First-principles data

| Compound | Method | Mean on site force constant (Hg) [N/m] | Mean on site force constant (Al) [N/m] | Mean on site force constant (S) [N/m] |
|---|---|---|---|---|
| spinel HgAl2S4 | DFT (r2SCAN) | 87 | 132 | 150 |